NaNi2In2 (space group C2/m) by PET-OMat-S (machine-learned potential) (remark: without LO-TO splitting) => highest optical phonon frequency at Γ 257 1/cm
Pb2Hg2S3Te (space group R3m) by SevenNet-l3i5 (machine-learned potential) (remark: without LO-TO splitting) => highest optical phonon frequency at Γ 233 1/cm
SnSb4Se7 (space group P-3m1) by rev-vdW-DF2 (remark: without LO-TO splitting) => highest optical phonon frequency at Γ 199 1/cm
UFe2Si2 (space group I4/mmm), +2.25% biaxial strain in the (001) plane, other dimensions held by SevenNet-l3i5 (machine-learned potential) (remark: without LO-TO splitting) => highest optical phonon frequency at Γ 402 1/cm
Heusler VFe2Al, -1% biaxial strain in the (001) plane by PET-OMat-S (machine-learned potential) (remark: without LO-TO splitting) => highest optical phonon frequency at Γ 388 1/cm
Hf2N2Se (space group Immm) by vdW-DF3-opt1 (remark: without LO-TO splitting) => highest optical phonon frequency at Γ 673 1/cm
Ag2Al2SeS3 (space group C2/m) by PET-OMAD-S (machine-learned potential) (remark: without LO-TO splitting) => highest optical phonon frequency at Γ 506 1/cm
BaIn4Bi2 (space group C2/m) by PET-OMAD-S (machine-learned potential) (remark: doubtful: it relaxed to a cell whose proportions differ from the given one's by over 8%; without LO-TO splitting) => highest optical phonon frequency at Γ 129 1/cm
Y2PtZn (space group P4/mmm) by HISS (remark: without LO-TO splitting) => highest optical phonon frequency at Γ 197 1/cm
Pb2CdTe3 (space group I4/mmm) by SevenNet-0 (machine-learned potential) (remark: without LO-TO splitting) => highest optical phonon frequency at Γ 127 1/cm
Hf2Ru3Ni4 (space group C2/m) by PET-OMat-S (machine-learned potential) (remark: without LO-TO splitting) => highest optical phonon frequency at Γ 365 1/cm
Hf3SnS7Se (space group P3m1) by PET-OMat-S+D3(BJ) (machine-learned potential) (remark: without LO-TO splitting) => highest optical phonon frequency at Γ 358 1/cm